{"formula": "Ag2Ga2TeS3", "sg": "No. 5", "xc": "r2SCAN's bands fitted to HSE06's (with spin-orbit coupling)", "band gap of the bands used, in HSE06 with spin-orbit coupling [eV]": 1.87}